DFT-PBEsol predicts that orthorhombic VTaZr2Ge2 (Immm) has an atomic volume of 17.3 Å³ per atom.
r2SCAN+D3(BJ) gives orthorhombic Nb4TiTa4 (Fmmm) an atomic volume of 17.6 Å³ per atom.
DFT-r2SCAN predicts that tetragonal Au4Pd2Ca (I4/mmm) has an atomic volume of 18.5 Å³ per atom.
r2SCAN+D3(BJ) predicts that Ta2NbMo2S10 (Cm) has an atomic volume of 18.7 Å³ per atom.
SevenNet-l3i5 (machine-learned potential) gives rhombohedral NdNaSe2 (R-3m) an atomic volume of 27.9 Å³ per atom.
DFT-r2SCAN predicts that monoclinic InAgTi (C2/m) has an atomic volume of 18.8 Å³ per atom.
DFT-PBEsol predicts that rhombohedral GaIn3P2Sb2 (R3m) has an atomic volume of 28.3 Å³ per atom.
r2SCAN+SOC gives cubic InPdPtCa (F-43m) an atomic volume of 18.9 Å³ per atom.
SevenNet-l3i5 (machine-learned potential) predicts that trigonal GaTl2LiF6 (P-3m1) has an atomic volume of 16.2 Å³ per atom.
r2SCAN+D3(BJ) gives monoclinic ReMo4S9Te (Cm) an atomic volume of 18.8 Å³ per atom.
PET-OMat-S (machine-learned potential) predicts that Y3Ni2AuIn3 (P-62m) has an atomic volume of 21.4 Å³ per atom.
DFT-r2SCAN predicts that CuAgIn12Bi2 (I4/mmm) has an atomic volume of 25.4 Å³ per atom.
DFT-PBEsol gives tetragonal InCu8 (I4/mmm) an atomic volume of 12.3 Å³ per atom.
DFT-HSE06 gives orthorhombic PtLaSiGe (Amm2) an atomic volume of 20.2 Å³ per atom.
DFT-HSE06 gives monoclinic ZnPtRu3 (C2/c) an atomic volume of 13.7 Å³ per atom.
DFT-PBEsol gives orthorhombic Sn2Fe5Mn (Amm2) an atomic volume of 13.2 Å³ per atom.